BeZnGe₂N₄ [I4̄], point defect Al_Zn, in equilibrium with the phases into which the crystal would decompose / r2SCAN with HSE06 band edges / defect formation energy with E_F halfway between the VBM and CBM: 0.00 eV
strontium gallate [P2₁/c], point defect La_Sr, site 4e at 0.46 0.74 0.15, in the growth that favours it most / r2SCAN with HSE06 band edges / formation energy E_f of the defect with charge +1 for a Fermi level at the top of the valence band: -3.41 eV / formation energy E_f of the defect with charge 0 for a Fermi level at the top of the valence band: 1.47 eV
Y2Pd5Si2 [P4/mmm], (001) surface, ending in half a plane of Y over Si / r²SCAN / work function: 2.99 eV
(110) D011 nickel trialuminide surface, outermost layer NiAl, subsurface 2 Al / r²SCAN / work function: 4.25 eV